Task: estimate the r²SCAN result for orthorhombic ZnGa2GeN4 [Pmn2_1, orthorhombic] (temperature: 300, grain: 20).
Answer: phonon thermal conductivity along the c axis at 300 K from r2SCAN Boltzmann transport calculations 94.22 W/(m·K)

Task: estimate the r²SCAN result for a (11-2) slab of monoclinic Rb2TiIr2WO12 [Cm, monoclinic].
Answer: surface formation energy 0.58 J m-2

Task: estimate the r2SCAN, averaged at 300 K, over all directions result for monoclinic Ca2InGa2Si3O12F [P2_1/m, monoclinic].
Answer: average hole effective mass 3.94 m0

Q: What does r²SCAN give for Fe2CoNi3Pt3 [C2]?
A: The E_form is -0.19 eV per atom.